- Sb3Be on amorphous ZrO2: r2SCAN with HSE06 band edges (remark: a learned potential made the glass; doubtful) hole barrier height 3.865 eV
- Mo(110) coating on Ta-terminated TaN(0001) (tungsten carbide structure): r2SCAN+rVV10 W_sep 6.42 J/m^2, effective work of adhesion min(W_sep, 2γ_metal) 6.42 J/m^2, θc 25 °, interface spacing 2.38 angstrom